Within PBEsol, VRh (P4/mmm) (+2% uniaxial strain along [100]) is found to have a calculated electronic band gap of 0.00 eV. Within HSE06, tetragonal Zn₅S₄Te (I4̄) is found to have a calculated minimum vertical band gap of 2.871 eV and a directionally averaged hole effective mass (harmonic mean) of 0.421 m0. cubic NaUO₃ (Pm3̄m) was studied in LDA+U, where its bulk modulus B equals 149 GPa. rhombohedral ZnGeN₂ (R3̄m) was studied in r2SCAN (remark: doubtful: two programs disagree under PBEsol), where its nearest-neighbor distance averaged over all atoms equals 1.822 Å, its cell length c equals 16.36 Å and its average distance from the Ge site to its 2 nearest neighbors equals 1.696 Å.